We ran r2SCAN+rVV10 on orthorhombic RbNaAs$_{2}$ (space group C222$_{1}$) and found that its magnetic moment per atom is 0.00 μB per atom.

We ran r²SCAN on rhombohedral La$_{4}$RuCuI$_{2}$ (space group R$\bar{3}$m) and found that its magnetic moment per atom is 0.18 μB per atom.

We ran r²SCAN on orthorhombic BaRh (space group Cmcm) and found that its magnetic moment per atom is 0.00 μB per atom.

When AuAlI4Br2 (space group I4/mcm) is calculated with r2SCAN+rVV10, the magnetic moment per atom is 0.00 μB per atom.

When cubic LaTcN$_{3}$ (space group Pm$\bar{3}$m) is calculated with r2SCAN+rVV10 (remark: the magnetic order is undecided), the magnetic moment per atom is 0.00 μB per atom.

When trigonal HgGeTeO$_{6}$ (space group P312) is calculated with r²SCAN, the magnetic moment per atom is 0.00 μB per atom.

When orthorhombic CdCl (space group Immm) is calculated with r2SCAN+rVV10, the magnetic moment per atom is 0.00 μB per atom.

We ran r2SCAN+rVV10 on trigonal Na$_{2}$PtI$_{6}$ (space group P$\bar{3}$1m) and found that its magnetic moment per atom is 0.00 μB per atom.

We ran vdW-DF-cx on monoclinic Ge$_{5}$Te$_{4}$I$_{2}$ (space group Cm) and found that its magnetic moment per atom is 0.00 μB per atom.

When MgPdPt3In3 (space group R-3m) is calculated with PBEsol, the magnetic moment per atom is 0.00 μB per atom.

When orthorhombic In$_{2}$PO$_{2}$N (space group Cmc2$_{1}$) is calculated with r²SCAN, the magnetic moment per atom is 0.00 μB per atom.

We ran r2SCAN+rVV10 on Li2Rh3AgBi3 (space group P63/mcm) and found that its magnetic moment per atom is 0.00 μB per atom.

We ran rev-vdW-DF2 on rhombohedral Lu$_{2}$SiI$_{2}$ (space group R$\bar{3}$m) and found that its magnetic moment per atom is 0.00 μB per atom.

We ran r²SCAN on orthorhombic Ca$_{2}$TiO$_{4}$ (space group Pmc2$_{1}$) and found that its magnetic moment per atom is 0.00 μB per atom.

When rhombohedral Sr(N$_{3}$)$_{2}$ (space group R$\bar{3}$m) is calculated with r²SCAN, the magnetic moment per atom is 0.00 μB per atom.

We ran r2SCAN+rVV10 on tetragonal AgAlSnSe$_{4}$ (space group I$\bar{4}$) and found that its magnetic moment per atom is 0.00 μB per atom.

We ran rev-vdW-DF2 on orthorhombic CaPbBr$_{4}$ (space group P2$_{1}$2$_{1}$2) and found that its magnetic moment per atom is 0.00 μB per atom.

When rhombohedral Na$_{5}$O$_{2}$Cl (space group R3m) is calculated with r2SCAN+rVV10, the magnetic moment per atom is 0.00 μB per atom.

We ran HSE06 on tetragonal K$_{2}$AgAuH$_{6}$ (space group I4/mmm) and found that its magnetic moment per atom is 0.00 μB per atom.

We ran r2SCAN+rVV10 on LaPtSn (space group F-43m) and found that its magnetic moment per atom is 0.26 μB per atom.

When rhombohedral PuCo$_{6}$Ni$_{6}$B$_{6}$ (space group R$\bar{3}$m) is calculated with r²SCAN, the magnetic moment per atom is 0.08 μB per atom.

We ran r2SCAN+rVV10 on HgO (space group I4/mmm) and found that its magnetic moment per atom is 0.00 μB per atom.

We ran r²SCAN on monoclinic Ba$_{2}$EuS$_{7}$ (space group C2) (remark: the magnetic order is undecided) and found that its magnetic moment per atom is 0.70 μB per atom.

When orthorhombic BiMg$_{2}$VO$_{6}$ (space group Cmcm) is calculated with r²SCAN, the magnetic moment per atom is 0.00 μB per atom.